Computed values

| compound | symmetry | system | theory | remark | theoretical VBM–CBM gap [eV] |
|---|---|---|---|---|---|
| Ba₂AuO₂Br | R-3m, No. 166 | (11-20) surface plane, 8.6 Å film | SCAN+rVV10 | - | 2.5 |
| Rb₃RhH₆ | Fm-3m, No. 225 | - | HSE | - | 4.5 |
| Ni3Fe | P4/nmm | (100) surface, 7.3 Å film | r²SCAN | - | 0.0 |
| Ba₂SbSnP | P2₁/m, No. 11 | (100) surface plane, 7.4 Å film | LDA | - | 0.5 |
| LiAg2Cl3 | I4/mmm | - | r²SCAN | - | 1.9 |
| CuSn₂ | Fm-3m, No. 225 | (111) surface plane, 18.5 Å film | HSE | - | 0.0 |
| CoPdNi | C2/m | (100) surface, 5.3 Å film | HSE | - | 0.0 |
| MgY₃Ir₂ | P4/mmm, No. 123 | - | r²SCAN | - | 0.0 |
| MoAlSb | I4mm | (100) surface, 5.2 Å film | r²SCAN | - | 0.0 |
| MoAs | P-6m2 | (11-20) surface, 8.3 Å film | GGA-PBEsol | - | 0.0 |
| Cr₂Ta₂C₃ | C2/m, No. 12 | (110) surface plane, 8.6 Å film | HISS | - | 0.0 |
| TiTe | Pnma, No. 62 | (010) surface plane, 11.0 Å film | HISS+SOC | doubtful | 0.6 |